First-principles data

[hybrid DFT (HSE06)] 4H-SiC, complex of a C interstitial and a C interstitial, total magnetization (μB): 1 for q = +1, 0 for q = 0 (remark: such barriers missed their lab check, and real ones can be far lower): classical capture barrier from the configuration-coordinate curves (electron capture at charge +1) = 1.73 eV, Marcus capture barrier (electron capture at charge +1) = 1.95 eV, Marcus capture barrier (hole capture at charge 0) = 0.03 eV